With DFT (PBEsol), we obtain for Ba2TiNbS6 (P-3m1, no. 164) (ε_[1-100] = -1.6%, uniaxial) a strain energy of 1.542 meV atom⁻¹ and a stress along the uniaxial loading direction (positive for tension) of -1.294 GPa. With PET-OMAD-S (machine-learned potential), we obtain for VMo3C2 (Pc, no. 7) (+1% biaxial strain parallel to (001)) a strain energy of 3.517 meV atom⁻¹ and an average in-plane stress (tensile positive) of 4.656 GPa. Calculations on WMoS4 (P-6m2, no. 187) (+2% biaxial strain parallel to (0001)) with SevenNet-l3i5+D3(BJ) (machine-learned potential) yield a strain energy of 11.79 meV atom⁻¹ and an average in-plane stress (tensile positive) of 5.212 GPa. With MACE-MPA-0 (machine-learned potential), we obtain for MgCdSn2O6 (R3) (+2% biaxial strain in the (0001) plane) a strain energy of 9.459 meV atom⁻¹ and an average in-plane stress (tensile positive) of 6.008 GPa. With CHGNet 0.3.0 (machine-learned potential), we obtain for barium yttrium tantalate (P4/mmm, no. 123) (ε_[110] = -2%, uniaxial) a strain energy of 4.233 meV atom⁻¹ and a stress along the uniaxial loading direction (positive for tension) of -4.408 GPa. With SCAN, we obtain for chalcopyrite cadmium germanium arsenide ((001) in-plane biaxial strain of +1.5%, no out-of-plane cell relaxation) a strain energy of 4.167 meV atom⁻¹ and an average in-plane stress (tensile positive) of 1.928 GPa. With DFT (PBEsol), we obtain for Ge7Si (P3m1, no. 156) (ε_[11-20] = -1.5%, uniaxial) a strain energy of 2.168 meV atom⁻¹ and a stress along the uniaxial loading direction (positive for tension) of -2.040 GPa. Calculations on rhombohedral barium titanate (R3m, no. 160) (+4.5% shear deformation between [0001] and [11-20]) with DFT (PBE) yield a strain energy of 2.652 meV atom⁻¹ and a shear stress σs of 1.302 GPa. Calculations on In4NPAs2 (Pm, no. 6) (+2.4% axial strain along [010] at fixed cross-section) with GFN1-xTB (tight binding) yield a strain energy of 3.780 meV atom⁻¹ and a stress along the uniaxial loading direction (positive for tension) of 2.040 GPa. Calculations on Ru4GeSi3 (R3, no. 146) (+4.5% biaxial strain parallel to (11-20)) with DFT (PBE) yield a strain energy of 57.52 meV atom⁻¹ and an average in-plane stress (tensile positive) of 13.97 GPa. Calculations on TaNbO5 (P2/m, no. 10) (+1.5% biaxial strain parallel to (001)) with DFT (PBE) yield a strain energy of 0.977 meV atom⁻¹ and an average in-plane stress (tensile positive) of 0.801 GPa. With PET-OMat-S+D3(BJ) (machine-learned potential), we obtain for Cd2PI (R3m, no. 160) (-0.75% biaxial strain parallel to (0001)) a strain energy of 1.040 meV atom⁻¹ and an average in-plane stress (tensile positive) of -0.731 GPa.